First-principles data

r²SCAN run on Mn5Te4 (space group #87), (001)-layered antiferromagnetic order finished: net magnetic moment = 0.0 μB per atom
GGA-PBEsol run on BMg2N3Zn (space group #194), under biaxial strain of -2.25% in the (0001) plane finished: calculated smallest direct gap = 0.932 eV
optB88-vdW run on Ge2Pd3SiTi3 (space group #44) (remark: doubtful: it includes the strain energy of another functional's geometry) finished: formation energy = -0.6 eV per atom
PET-MAD-S 1.6 (machine-learned potential) run on LaNbP2 (space group #166), using the LaHfP2 cell parameters finished: elastic constant C44 = 74.84 GPa, Poisson's ratio (Hill average) = 0.220, longitudinal speed of sound in a polycrystal = 5.338 km/s, transverse speed of sound in a polycrystal = 3.197 km/s, elastic Debye temperature = 375.9 K